Computed values

Calculations on a surface Ni atom (bonded to H and 4 Si; 0.2 Å above the adsorbate-free surface's top heavy atom) beside intact adsorbed SiHMe3 on clean (010) face of orthorhombic NiSi (Pnma, shortest axis b) (surface coverage 0.89 nm⁻²) with RPBE ΔSCF on r2SCAN+rVV10 geometries (remark: its lab check passed, but had no case like this; the thin slab distorts; the surface is metastable, as it has a lower form) yield a core-level Ni 2p3/2 binding-energy shift (relative to the substrate's own line) of -0.64 eV.